Computed values

When RbAgGaF5 (No. 47) is calculated with r2SCAN, the effective mass of electrons is 0.61 m0.
We ran r2SCAN on Sn2AuI7 (P-1) (remark: doubtful) and found that its effective mass of electrons is 0.68 m0.
When MgBiS2I (C2/m) is calculated with r²SCAN+D3(BJ)-ATM, the effective mass of electrons is 0.40 m0.
When ordered Al0.5Ga1.5Se2Te (No. 8) is calculated with PBEsol, the effective mass of electrons is 0.14 m0.
We ran r²SCAN+rVV10 on Sn2TiS5Se (No. 8) (remark: doubtful) and found that its effective mass of electrons is 1.01 m0.
We ran r2SCAN on Ca6Al3GaAs8 (P1) and found that its effective mass of electrons is 0.53 m0.
When CuInTeS (Cc) is calculated with optB88-vdW (remark: doubtful: the gap is so narrow that the bands may be inverted), the effective mass of electrons is 0.05 m0.
When Ca4PBiBrCl (No. 10) is calculated with r²SCAN+D3(BJ)-ATM, the effective mass of electrons is 0.40 m0.
When GaAl5N5Sb (No. 146) is calculated with SG4, the effective mass of electrons is 0.19 m0.
When SrSnSe2 (No. 8) is calculated with HSE06, the effective mass of electrons is 0.21 m0.
We ran TASK on Mg2AuAlTe4 (No. 121) and found that its effective mass of electrons is 0.20 m0.
When ordered Hg0.75Mg0.25S0.5Se0.5 (No. 35) is calculated with TASK, the effective mass of electrons is 0.13 m0.
When ordered Ga0.5Al0.5P0.75Sb0.25 (No. 5) is calculated with SG4 (remark: doubtful), the effective mass of electrons is 0.27 m0.
When Rb2Pt (No. 225) is calculated with PBEsol, the effective mass of electrons is 0.61 m0.
When ordered Cd0.2Zn0.8O (No. 12) is calculated with PBEsol, the effective mass of electrons is 0.16 m0.
When Cd6SeTe5 (No. 146) is calculated with HSE06, the effective mass of electrons is 0.10 m0.
When PbHgSSe (P3m1) is calculated with r2SCAN (remark: doubtful), the effective mass of electrons is 0.26 m0.
We ran PBEsol on In4GaP4As (Imm2) and found that its effective mass of electrons is 0.04 m0.
We ran WC on aluminium thiophosphate (No. 82) and found that its effective mass of electrons is 0.91 m0.
We ran r2SCAN on LaGaSe2 (No. 166) and found that its effective mass of electrons is 0.72 m0.
When Zn2HfSiO6 (No. 146) is calculated with LDA, the effective mass of electrons is 0.37 m0.
We ran HSE06 on SrGaTlS4 (No. 125) and found that its effective mass of electrons is 0.36 m0.
When ordered KBeP0.5As0.5 (No. 187) is calculated with PBEsol, the effective mass of electrons is 0.42 m0.
We ran PBEsol on ordered ZnS0.5Se0.25Te0.25 (No. 160) (remark: doubtful: the gap is so narrow that the bands may be inverted) and found that its effective mass of electrons is 0.11 m0.